DFT results

ZB gallium arsenide, Ti_Ga center, neutral charge state with 1 unpaired electron by DFT (r2SCAN) => minimum principal value of the onsite force-constant tensor Φ_ii of the titanium atom 10.9 eV/Å², on-site IFC of Ti (intermediate axis) 10.9 eV/Å², largest eigenvalue of the on-site force-constant matrix of Ti 11.6 eV/Å²